First-principles data

r2SCAN+rVV10 gives CoGa2 [Fddd] a heat of formation of -0.07 eV per atom. r2SCAN+rVV10 gives the (010) surface of Bi2Mg3O6(OH)4 [Cm] a specific surface energy of 1.07 J/m^2. r2SCAN gives Ti7In2B12 [P-6m2] a G of 136 GPa and a Young's modulus of 333 GPa. Experimentally, Li2ZnGeS4 (Pc) has a band gap of 3.49 eV (β, monoclinic). r2SCAN predicts that Li2ZnGeS4 [Pc] has a computed band gap of 3.18 eV.